Computed values

According to HSE06 on r²SCAN geometries, Si3Ge (space group P-4m2) in which Bi replaces 3.12% of the Ge atoms (3.8×10²⁰ cm⁻³) (ordered alloy phase, periodic dopants in the neutral charge state, undoped r2SCAN lattice vectors, spin-orbit effects omitted) (remark: not checked against measurements) has an E(lowest split CBM level, doped) − E_CBM(undoped) of -0.157 eV, a CB-edge spectral weight in the lowest split level of 87 %, an E(2nd-lowest split CBM level, doped) − E_CBM(undoped) of 0.234 eV and an unfolding weight of the second CBM sublevel in order of increasing energy of 8 %. According to r²SCAN, an O atom (bonded to 3 Ga; 2.88 Å from the defect) at an O vacancy holding two H (charge +2; as one H on metal and a hydroxyl; the missing O was bonded to 2 Ga and 1 Zn; nearest metals Ga at 1.8 Å, Ga at 2.1 Å, Zn at 2.5 Å, Ga at 2.9 Å and Ga at 3.1 Å) in amorphous gallium-zinc oxide (5:1 Ga:Zn) (remark: such values missed their lab check; a learned potential made the glass) has a ¹⁷O quadrupole coupling constant (C_Q) of 5.82 MHz and an electric-field-gradient (EFG) asymmetry η of 0.24. According to r²SCAN+rVV10//rev-vdW-DF2, the loss of one H atom from adsorbed HCHO to the Rh(111) surface, leaving HCO* and H*, at a chlorine precoverage of 6.0 atoms per nm² (supercell area of 1.01 nm²) (remark: not checked against measurements; the slab's lower magnetic state isn't used) has a ΔrE for separately adsorbed species of -0.64 eV. At the HSE level, F on N's site next to Mn on Ga's site in wurtzite GaN in P63mc (charge +1, spin 5/2, about Cs symmetry, nucleus: Ga with 4 N at 1.91 to 1.97 Å, 3.2 Å from the atom with the most spin, mean of 2 alike) (remark: the isotropic part lacks core polarization) shows a ⁶⁹Ga A-tensor eigenvalue of least magnitude of 9.42 MHz, a middle principal value of A(⁶⁹Ga) by magnitude of 10.1 MHz and a principal value of A(⁶⁹Ga) with the greatest magnitude of 12.0 MHz. According to r²SCAN with semicore states, an O atom (bonded to 2 Ga and 1 Zn at 1.80 to 1.99 Å) in amorphous Ga-Zn oxide (Ga:Zn = 2:1) (defect-free, quenched sample 6) (remark: such values missed their lab check; a learned potential made the glass) has a ¹⁷O quadrupole coupling constant (C_Q) of 4.66 MHz. According to LDA on r²SCAN+rVV10 geometries, a Pca2_1 HfO2 (001) slab in vacuum (6 cation layers) (c as the polar axis, each termination takes up 2 H2O per cell of area 26 Å², terminations named for their as-cleaved polarity) (remark: not checked against measurements; the film left that phase as it relaxed, and what it became depends on the search; sensitive to the arrangement of H) has a vacuum level of the positively polarized surface relative to the negatively polarized surface of -0.45 eV. According to HSE06-D3(BJ)//r²SCAN+rVV10, the reaction O-W(NtBu)2(NMe2)* → O-WH(NtBu)2* + MeN=CH2 (β-hydride elimination; following O-H* + W(NtBu)2(NMe2)2 → O-W(NtBu)2(NMe2)* + HNMe2; the grafted W is bonded to one O of the surface) on α-cristobalite SiO2(101) with a single-silanol density of 4.9 nm⁻² (cell area 1.63 nm²) has a position of the reacted slab's lowest empty electronic state relative to E_vac after release of any product gas of -2.04 eV. At the HSE06 on r²SCAN+rVV10 geometries level, a bilayer of WSSe (S-W-Se from the bottom) on WSSe (Se-W-S from the bottom) in AbA BcB stacking (at -2% biaxial strain, sites lettered from the bottom, anions in capitals) (remark: not checked against measurements) shows a VB edge position at Γ relative to E_vac on the upper side of -5.106 eV, a contribution of layer 1 from the bottom to the valence band maximum of 48 %, a contribution of layer 2 from the bottom to the valence band maximum of 52 %, a CB edge position (0.53 of the way from the zone centre to K) vs. top vacuum level of -3.259 eV, a proportion of the conduction-band-edge state localised in layer 1 from the bottom of 59 % and a proportion of the conduction-band-edge state localised in layer 2 from the bottom of 41 %.